DFT results

| crystal | case | theory | result |
|---|---|---|---|
| aqueous [Pt(C3H4N2)(H2O)3]²⁺ | square planar, singlet, ligand bound by 1 ring N, protonated at ring N; ligand, in any protonation state: pyrazole | ωB97M-V/SMD//B3LYP-D4 with no outer waters | intrinsic atomic orbital (IAO) charge of the Pt atom 0.93 e; intrinsic atomic orbital charge on the pyrazole ligand 0.34 e; average IAO charge per water ligand 0.24 e; IAO charge on the most positive H 0.461 e |
| aqueous [PtCl4]²⁻ | square planar, singlet | ωB97M-V/SMD//B3LYP-D4 with no outer waters | intrinsic atomic orbital (IAO) charge of the Pt atom 0.53 e; mean IAO charge of the coordinated chlorine atoms -0.63 e |